Calculated properties

alpha-alumina, point defect N_O, charge +2, spin 1/2, about C1 symmetry, nucleus: Al with 5 O at 1.83 to 1.96 Å and 1 N at 2.11 Å, 2.11 Å from the atom with the most spin by DD-PBE0 on HSE06 geometries (remark: the isotropic part lacks core polarization) → ²⁷Al Fermi contact coupling A_iso -15.8 MHz, axial hyperfine coupling constant b of ²⁷Al with A∥ = a + 2b 2.49 MHz